Calculated properties

Crystal; Symmetry; System; Theory; Result
LiLa7Ni8O16(O2)8; P1; -; DFT-HSE06; atomic volume 13.0 Å³ per atom
Nb2RePtB5; P-3m1; -; DFT-r2SCAN; "rigidity modulus 157 GPa; elastic modulus 399 GPa"
Ti6Pt7Ge3As4; R3, No. 146; compare: mixture; DFT (LDA); "LDA equilibrium volume 17.65 Å³ per atom; LDA formation energy -0.789 eV per atom"
B2 TaMo(110); -; -; the study of adsorption in HSE06 (starting from r2SCAN's structures); "H adsorption energy (HSE06) -1.10 eV; N adsorption energy (HSE06) -2.10 eV; HSE06 adsorption energy of H relative to that of N 1.00 eV"